Simulation summary

We ran r2SCAN on HSE06 geometries on a missing O atom (v_O) in wurtzite ZnO in P6₃mc, No. 186 (charge +1, spin 1/2, about C3v symmetry, nucleus: Zn with 3 O at 1.93 to 1.94 Å, with the most spin, mean of 3 alike) (remark: this charge is never the stable one; the isotropic part lacks core polarization) and found that its ⁶⁷Zn isotropic hyperfine interaction A_iso is 65.9 MHz and its ⁶⁷Zn anisotropic hyperfine constant b (A∥ = a + 2b) is 5.53 MHz.